First-principles data

DFT-r2SCAN run on amorphous In-Ga-Zn oxide (In:Ga:Zn = 3:1:2), O atom (bonded to 2 In, 1 Ga and 1 Zn; 3.81 Å from the defect) at interstitial H (charge +1; as a hydroxyl; nearest metals In at 2.4 Å, In at 2.6 Å, In at 2.8 Å, In at 2.9 Å and In at 3.4 Å) (remark: not checked against measurements; a learned potential made the glass; without the cell's charged background, about 0.2 eV higher per unit of positive charge; with the core hole its sign may differ) finished: initial-state O 1s binding-energy shift (relative to its element's mean in the defect-free film) = 0.57 eV, initial-state O 1s binding-energy shift (relative to the same atom without the defect) = -0.05 eV
DFT-HSE06 run on wurtzite GaN (P6_3mc), Sb on the N site, charge +2, spin 1, about C1 symmetry, nucleus: Ga with 3 N at 1.91 to 1.92 Å and 1 Sb at 2.44 Å, 2.44 Å from the atom with the most spin (remark: the ground state is unsure; the isotropic part lacks core polarization) finished: isotropic ⁶⁹Ga hyperfine coupling a = -39.0 MHz, axial ⁶⁹Ga hyperfine coupling b (A∥ = a + 2b) = 2.08 MHz
RPBE run on a 5-atom Mo cluster on bare CoSi2(111), ending in a Si-Co-Si trilayer, lowest form found, unreacted with the surface (remark: the same calculation in r2SCAN+rVV10 missed its lab check; a larger cell may hold a lower, longer shape; rests on an intact structure that is metastable against reacting with the surface; a cluster reacted with the surface in this method; the flat form isn't level) finished: binding energy per atom against isolated adatoms (positive if bound) = -0.71 eV, energy to detach one atom as an isolated adatom = -1.01 eV, energy per atom relative to the bulk metal = 0.87 eV, binding energy per atom against free atoms (positive if bound) = 4.78 eV
PBE0-D3(BJ)//ωB97X-D3(BJ) run on reaction Ga(C2H5)3(g) + Si2H6(g) → Ga(C2H5)2(SiH3)(g) + SiH3CH2CH3(g) (remark: not checked against measurements) finished: activation enthalpy at 298 K (from separated reactants, singlet path) = 109.6 kJ/mol
HSE06 on r2SCAN geometries run on a-In-Zn-O (cation ratio In:Zn = 1:3), Zn atom (bonded to 5 O at 1.98 to 2.40 Å), no defects, quench #2 (remark: such values missed their lab check; a learned potential made the glass) finished: quadrupole coupling C_Q of ⁶⁷Zn = 19.3 MHz
HSE06-D3//r2SCAN+rVV10 run on tricarbonyl(1,3-cyclohexadiene)ruthenium adsorbed on amorphous Al2O3 with 7.2 OH per nm², undissociated, 0.90 molecules/nm² (remark: not checked against measurements; one small patch, and a learned potential made the glass; the surface is metastable, as it has a lower form) finished: adsorption energy (negative if bound) = -0.99 eV
RPBE run on Cl substituting for Si at the coincidence interface of B20 CoSi(001) with N-terminated TiN(111), one solute atom per 1.15 nm², matched at 6:15 surface cells, rotated by 0°, TiN strained by 1.5% and -2.4% (remark: not checked against measurements; an idealized interface, with no sites tried inside the TiN; the host has moments that may be an artifact; the interface was relaxed in a higher electronic state) finished: segregation energy from a substitutional site in bulk CoSi (negative if bound) (most stable site) = -1.84 eV
DFT-PBEsol run on 8-formula-unit anatase TiO2 supercell with 4 Te substituted for Ti, one SQS supercell relaxed to zero stress, P1 symmetry, parent anatase axes, a ≤ b, clamped single-domain response at 0 K (remark: the same calculation in r2SCAN+rVV10 missed its lab check; the anatase cell is partly reconstructed; functionals give different forms of the anatase cell; the cell is polar, so this may be a frozen ferroelectric's response) finished: permittivity between fields of ±1 MV/cm (along c) = 37.8, polarization induced by 1 MV/cm (along c, in the stiffer sense) = 3.12 μC/cm², energy density stored at 1 MV/cm (along c, in the stiffer sense) = 1.52 J/cm³, polarization induced by 1 MV/cm (along c, in the softer sense) = 3.40 μC/cm², energy density stored at 1 MV/cm (along c, in the softer sense) = 1.74 J/cm³
DFT-HSE06 run on N interstitial in a TiN(001)/amorphous HfO2/TiN(001) stack, d = 2.2 Å from the electrode's outermost plane, interface 1, 8.6×10¹³ cm^-2 (remark: one site in one model; the defect moves or rebonds away from this site) finished: number of Bader electrons that the electrode gains from the defect = -1.33, Bader charge of the N atom = -1.78 e
optB88-vdW//rev-vdW-DF2 run on loss of one H atom from adsorbed SiHF3 to the Mo(110) surface, leaving SiF3* and H* (remark: not checked against measurements) finished: reaction energy (each species adsorbed separately) = -1.52 eV
ωB97X-D3(BJ) run on gaseous FeH, name: iron monohydride finished: Hirshfeld charge on the Fe atom = 0.13 e, Hirshfeld charge on the H atom = -0.13 e, Hirshfeld spin population on the Fe atom = 2.99, Hirshfeld spin population on the H atom = 0.01
RPBE run on Cu adatom (single) on Cu(100), top layer Cu_3Cr in composition (remark: the same calculation in r2SCAN+rVV10 missed its lab check on metal adatoms; the added element's arrangement is assumed) finished: adsorption energy from the free atom (negative if bound) = -2.562 eV
ωB97M-V//ωB97X-D3(BJ) run on gas-phase dissociative electron attachment e⁻ + AlMe2(tBu) → AlMe(tBu)⁻ + CH3 (remark: not checked against measurements) finished: thermochemical threshold energy at 0 K = 2.53 eV
PBE0-D3(BJ)//ωB97X-D3(BJ) run on gas-phase ion-pair formation e⁻ + MoOCl(OtBu) → MoO(OtBu)⁺ + Cl⁻ + e⁻ (remark: not checked against measurements) finished: thermochemical threshold energy at 0 K = 8.26 eV
harmonic transition-state theory on optB88-vdW//rev-vdW-DF2 run on conversion of adsorbed MoF6 and adsorbed SiCl3 into adsorbed MoF5 and adsorbed SiCl3F on Si-terminated Mo3Si(110) (remark: the same calculation in rev-vdW-DF2 missed its lab check on barriers; the saddle is only one stage's, and another may be higher; DFT didn't follow the whole path) finished: log10 of the forward rate constant in s⁻¹ (200 °C, per site at unit coverages) = -0.4, log10 of the forward rate constant in s⁻¹ (300 °C, per site at unit coverages) = 1.5, log10 of the forward rate constant in s⁻¹ (400 °C, per site at unit coverages) = 2.9, log10 of the backward rate constant in s⁻¹ (300 °C, per site at unit coverages) = 0.2
DFT-HSE06 run on tetragonal TiBaO3 (P4mm), Ta interstitial (remark: the perfect host is probably unstable at 0 K; the guest may have taken a host atom's site; this charge state isn't settled) finished: distance from the Ta atom to its nearest neighbour, O (charge +5) = 1.86 Å, distance from the Ta atom to its nearest neighbour, O (charge +4) = 1.88 Å